Computed values

Compound & System & Theory & Remark & E_surf (mean of both faces) [J m-2] & Energy above the bulk monoclinic (P21/c) polymorph [meV per cation] & Absolute electrostatic potential energy difference between the vacuum regions on either side of the slab [eV] \\
\hline
isolated slab with 8 metal-atom layers built from bulk P21/c HfO2 in the (111) orientation & clean slab with optimized in-plane lattice vectors, areas as cleaved & PBEsol on r2SCAN+rVV10 geometries & not checked against measurements & 1.37 & 259.2 & 0.00 \\